Simulation summary

According to r²SCAN with semicore states, a Zn atom (bonded to 4 O at 1.93 to 2.10 Å) in low-density non-crystalline InGaZnO₄ (mass density 5.24 g/cm³) (melt-quench model no. 7, without defects) (remark: such values missed their lab check; a learned potential made the glass) has a ⁶⁷Zn NQCC (C_Q) of 21.4 MHz.